Ba8Ru4TaW3O24 (space group Pm-3m) was studied in r2SCAN, where its mass per unit volume equals 8.22 g/cm³, its energy relative to competing phases equals 54 meV per atom, its atomisation energy per atom equals 6.10 eV per atom and its DOS at the Fermi level equals 0.16 per eV per atom.

Within r2SCAN, Hf2KOSb2 (space group No. 127) is found to have a mass per unit volume of 6.94 g/cm³, an energy relative to competing phases of 41 meV per atom, an atomisation energy per atom of 4.96 eV per atom and a DOS at the Fermi level of 0.42 per eV per atom.

Al3Co2O8Sc (space group No. 166) was studied in r²SCAN+U, where its mass per unit volume equals 4.37 g/cm³ and its energy relative to competing phases equals 40 meV per atom.

Ba2C9Sr4 (space group No. 12) was studied in r2SCAN, where its mass per unit volume equals 4.42 g/cm³, its energy relative to competing phases equals 8 meV per atom and its atomisation energy per atom equals 5.47 eV per atom.